Calculated properties

- CoS (cobalt(II) sulfide) (P4/nmm, No. 129): r2SCAN+rVV10 states at the Fermi level 0.53 per eV per atom
- Y2Co5Ni12 (R-3m, No. 166): DFT (r2SCAN) states at the Fermi level 0.85 per eV per atom
- La3N2 (R-3m, No. 166): r2SCAN+rVV10 states at the Fermi level 0.61 per eV per atom
- Ca2La3NpN6 (P-1, No. 2): DFT (r2SCAN) states at the Fermi level 0.008 per eV per atom
- La3Ni2Al2 (Pbcm): DFT (r2SCAN) states at the Fermi level 0.76 per eV per atom
- WCoB (P2_1/m, No. 11): DFT (r2SCAN) states at the Fermi level 0.46 per eV per atom
- La3Co2Ge4 (C2/m, No. 12): DFT (r2SCAN) states at the Fermi level 0.52 per eV per atom
- CrPt6Sn (P4/mmm, No. 123): DFT (r2SCAN) states at the Fermi level 1.06 per eV per atom